{"formula": "rhombohedral graphite (C)", "sg": "R-3m", "case": "started as R-3m (form 2)", "xc": "r2SCAN", "remark": "doubtful: it includes the strain energy of another functional's geometry", "total energy with respect to the R-3m structure (form 1) [meV/atom]": -2.29}